Within rVV10, tetragonal CHN (remark: without LO-TO splitting) is found to have a top optical phonon of 3110 cm⁻¹.
SnC2N4 [Pn-3m] was studied in WC (remark: without LO-TO splitting), where its top optical phonon equals 2398 cm⁻¹.